DFT results

| crystal | theory | distance to the closest Ni atom at the transition state for the easiest surface hop [Å] | saddle-point height over the outermost atom of the clean surface, lowest-energy hopping path [Å] | net atomic charge from Bader analysis at the saddle of the easiest hop [e] | magnitude of the adatom's Hirshfeld spin moment at the transition state of the lowest-barrier hop [μ_B] |
|---|---|---|---|---|---|
| O/Ni(100) (single adatom) | RPBE | 1.77 | 1.36 | -0.82 | 0.28 |